First-principles data

[PBE] ZrPtS₂Te₂, free-standing 2D crystal: electronic density of states near the Fermi level (within about 0.2 eV) = 0.295 states/eV per atom